DFT results

| Compound | Case | Theory | QTAIM (Bader) atomic charge of the O solute [e] | Increase in normal expansion over the pure, solute-free grain boundary [Å] |
|---|---|---|---|---|
| interstitial O at the (011) twin boundary in MnP-type NiSi | 1.51 solute atoms per nm² | r²SCAN | -1.77 | 0.11 |